We ran r²SCAN+rVV10 on MoO2Cl2 adsorbed on monolayer WS2 (freestanding) (coverage 0.72 per nm², intact) and found that its nearest nonbonded approach of adsorbate Mo to surface S is 3.68 angstrom, its largest adsorption-induced change in Mo-O bond length is 0.004 angstrom and its largest adsorption-induced change in Mo-Cl bond length is 0.002 angstrom.